Calculations on the (110) surface of RbAu [Pm-3m] (17.8 Å film) with PW91 (remark: doubtful: it includes the strain energy of another functional's geometry) yield a surface formation energy of 0.15 J m⁻².

Calculations on a (010)-oriented Ge1 Ni1 Pt1 Si1 surface [Pmc21, No. 26] (5.9 Å film) with PBE (remark: doubtful: it includes the strain energy of another functional's geometry) yield a surface formation energy of 1.73 J m⁻².

Calculations on a (11-20)-oriented C1 Nb1 P1 Ta1 surface [P-6m2, No. 187] (8.1 Å film) with PBEsol (remark: doubtful: the cells may differ in a second way, such as a distortion that only some of them made, so their differences needn't come from the stated change) yield a surface formation energy of 0.36 J m⁻².

Calculations on the (100) surface of Cu2MnSn [Ama2] (4.3 Å film) with PBE (remark: not the ground state; doubtful: it includes the strain energy of another functional's geometry) yield a surface formation energy of 0.98 J m⁻².

Calculations on a (0001)-oriented hcp Zn surface (12.4 Å film) with MS2 yield a surface formation energy of 0.55 J m⁻². In experiments on it, the surface energy is 0.575 J/m² (hcp, single crystal, (0001) face, cleavage).

Calculations on a (100)-oriented La1 Sb1 Te1 surface [P4/nmm, No. 129] (6.5 Å film) with PBEsol yield a surface formation energy of 1.00 J m⁻².

Calculations on a (001)-oriented Hf1 O4 Ti1 surface [C2/m, No. 12] (19.6 Å film) with PET-MAD-S 1.6 (machine-learned potential) yield a surface formation energy of 0.65 J m⁻².

With PBE+D3(BJ), we obtain for a (010)-oriented orthorhombic Cd2SnO4 surface (5.0 Å film) (remark: doubtful: it includes the strain energy of another functional's geometry) a surface formation energy of 1.15 J m⁻².

Calculations on a (100)-oriented Co1 Fe3 Ni3 surface [Imm2, No. 44] (6.2 Å film) with PBEsol yield a surface formation energy of 2.73 J m⁻².

With r2SCAN, we obtain for a (110)-oriented InSb-I surface (9.1 Å film) a surface formation energy of 0.43 J m⁻².

Calculations on the (100) surface of FeB-type TiSi [Pnma] (9.7 Å film) with PET-OMAD-S (machine-learned potential) yield a surface formation energy of 2.49 J m⁻².

With r2SCAN, we obtain for a (100)-oriented Al1 Ga2 N1 P2 surface [Imm2, No. 44] (7.2 Å film) (remark: doubtful: it includes the strain energy of another functional's geometry) a surface formation energy of 0.95 J m⁻².

With PBE, we obtain for a (010)-oriented FeB-type ZrSi surface (7.5 Å film) (remark: doubtful: it includes the strain energy of another functional's geometry) a surface formation energy of 1.82 J m⁻².

With EAM (force field), we obtain for a (100)-oriented Al1 Cu1 surface [C2/m, No. 12] (7.6 Å film) a surface formation energy of 1.37 J m⁻².

Calculations on a (110)-oriented L10 NiPt surface (11.5 Å film) with LDA (remark: doubtful: it includes the strain energy of another functional's geometry) yield a surface formation energy of 2.90 J m⁻².

Calculations on the (11-20) surface of Ta2AsP [P-6m2] (8.3 Å film) with revPBE (remark: doubtful: it includes the strain energy of another functional's geometry) yield a surface formation energy of 2.20 J m⁻².